Simulation summary

## transition state in the aqueous cleavage of Zr-O in the Zr(OH)3-OZr(OH)3 model cluster of ZrO2 by the OH⁻ ion, no further explicit waters, etchant at 1 mol/L, hydrolysis; at this point: Zr-O breaks
ωB97M-V/SMD//B3LYP-D4 results
Wiberg bond index (WBI) for the Zr-O bond to the departing group: 0.07
charge of the central Zr in Knizia's intrinsic atomic orbital scheme: 1.79 e
IAO charge on the leaving O: -0.92 e